formula; symmetry; case; method; E_strain [meV/atom]; average in-plane normal stress (+ tensile, − compressive) [GPa]
LiAlPI; P63mc; +2% biaxial strain in the (0001) plane, other dimensions held; PET-MAD-S 1.6 (machine-learned potential); 3.875; 1.098